{"formula": "Ba₂O₆OsSr", "sg": "I4/m, no. 87", "xc": "HSE06", "magnitude of the largest Os magnetic moment within atomic spheres [μB]": 0.90, "magnitude of the largest O magnetic moment within atomic spheres [μB]": 0.12}
{"formula": "O₇Ti₄", "sg": "C2/m, no. 12", "xc": "HSE06", "magnitude of the largest Ti magnetic moment within atomic spheres [μB]": 0.71}
{"formula": "F₁₁Ni₆O", "sg": "Cm, no. 8", "xc": "HSE06", "magnitude of the largest Ni magnetic moment within atomic spheres [μB]": 1.80, "magnitude of the largest O magnetic moment within atomic spheres [μB]": 0.81}
{"formula": "F₇HgNa₄", "sg": "Cm, no. 8", "xc": "HSE06", "magnitude of the largest Hg magnetic moment within atomic spheres [μB]": 0.23, "magnitude of the largest F magnetic moment within atomic spheres [μB]": 0.18}